Calculated properties

| compound | space group | theory | result |
|---|---|---|---|
| orthorhombic Ir₅RhCr₆ | No. 71 | DFT (r2SCAN) | field gradient Vzz (Rh) 4.01 ×10²¹ V/m²; field gradient's asymmetry (Rh) 0.03 |
| Fe6CN | R-3 | DFT (r2SCAN) | unscreened plasma energy of free electrons 3.65 eV; lowest plasmon 12.52 eV; sunlight absorbed by an opaque piece 43 %; daylight through a 10 nm film 22 %; width of hyperbolic range 0.00 eV; mean interband ε2 from 800 to 2500 nm 36 |